Computed values

Calculations on YCuIn5 (P4/mmm) with SevenNet-l3i5 (machine-learned potential) yield a frequency of the lowest Γ-point optical mode (negative values denote imaginary frequencies) of 46.83 cm-1.
With PET-OMat-S (machine-learned potential), we obtain for the Ru-Au-Sn compound RuAuSn$_4$ (P4/mmm, No. 123) a frequency of the lowest Γ-point optical mode (negative values denote imaginary frequencies) of 43.05 cm-1.
Calculations on Mg$_2$Hf$_2$GeO$_8$ (C2, No. 5) with MACE-MPA-0+D3(BJ) (machine-learned potential) yield a frequency of the lowest Γ-point optical mode (negative values denote imaginary frequencies) of 95.10 cm-1.
With SevenNet-l3i5 (machine-learned potential), we obtain for copper cadmium gallium selenide (CuCd$_2$GaSe$_4$) (I$\bar{4}$, No. 82) a frequency of the lowest Γ-point optical mode (negative values denote imaginary frequencies) of 48.37 cm-1.
With DFT-PBEsol, we obtain for AlBiSbInO$_6$ (R3, No. 146) (at 2 GPa) a frequency of the lowest Γ-point optical mode (negative values denote imaginary frequencies) of 91.36 cm-1, a mean electronic dielectric constant ε$_∞$ of 5.856, a directionally averaged long-wavelength refractive index of 2.420 and a birefringence (n$_e$ − n$_o$) of -0.107.
With DFT-r2SCAN, we obtain for AgBiSTe (R3m) (on the lattice of NaBiSTe) a frequency of the lowest Γ-point optical mode (negative values denote imaginary frequencies) of 41.53 cm-1.
With DFT-PBEsol, we obtain for strontium lithium hafnium selenide (Sr$_2$Li$_2$HfSe$_5$) (C2/m, No. 12) a frequency of the lowest Γ-point optical mode (negative values denote imaginary frequencies) of 33.29 cm-1.
With DFT-r2SCAN, we obtain for HgZn4S5 (I-4) (+1.6% biaxial strain in the (001) plane) a frequency of the lowest Γ-point optical mode (negative values denote imaginary frequencies) of 55.75 cm-1, a mean electronic dielectric constant ε$_∞$ of 5.980 and a directionally averaged long-wavelength refractive index of 2.445.